| Formula | Symmetry | Theory | Remark | Result |
|---|---|---|---|---|
| TiTaO4 | I41md | PBEsol+U | signs depend on the cell's orientation | e15 coefficient -0.31 C/m2; e31 coefficient -0.02 C/m2; e33 coefficient -0.34 C/m2 |
| Se4 Sn1 Zn2 | I4̄2m | r2SCAN+rVV10 and r2SCAN | signs depend on the cell's orientation | e14 coefficient -0.12 C/m2; e36 coefficient -0.17 C/m2 |
| Au3 Sb4 Tb3 | I4̄3d | r2SCAN | signs depend on the cell's orientation | e14 coefficient -0.87 C/m2 |
| Al1 In1 Se4 Zn1 | I4̄ | r2SCAN+rVV10 and r2SCAN | signs depend on the cell's orientation | e14 coefficient 0.16 C/m2; e15 coefficient 0.00 C/m2; e31 coefficient 0.00 C/m2; e36 coefficient 0.19 C/m2 |
| Al1 Mo3 O14 Sr6 | C2 | r2SCAN+U and HSE06 | signs depend on the cell's orientation | e14 coefficient 0.12 C/m2; e16 coefficient 0.02 C/m2; e21 coefficient -0.10 C/m2; e22 coefficient -0.18 C/m2; e23 coefficient -0.06 C/m2; e25 coefficient 0.05 C/m2 |
| Ba1 Mn1 O9 Si3 | P6̄c2 | r2SCAN+U and HSE06 | signs depend on the cell's orientation | e22 coefficient -0.04 C/m2 |
| Cd1 Cl2 Cs2 O6 V2 | Cm | r2SCAN | signs depend on the cell's orientation | e31 coefficient 0.35 C/m2; e32 coefficient 0.18 C/m2; e33 coefficient 0.66 C/m2; e35 coefficient -0.05 C/m2 |
| Co1 La1 O6 Te1 | P312 | r2SCAN+U | signs depend on the cell's orientation | e14 coefficient -0.27 C/m2; e22 coefficient -0.41 C/m2 |